Simulation summary

CuZn2AlSe4 (#82) by HSE => computed minimum vertical gap between the valence and conduction bands 2.20 eV
SnVCl4 (#24) by PBE+U => computed minimum vertical gap between the valence and conduction bands 2.36 eV